hybrid DFT (HSE06) gives In2Si2S3O3 (P1) (+2% strain along [001], no Poisson relaxation) a calculated direct band gap of 2.866 eV, a strain energy Es of 2.549 meV/atom and a uniaxial stress (tension positive) of 2.354 GPa.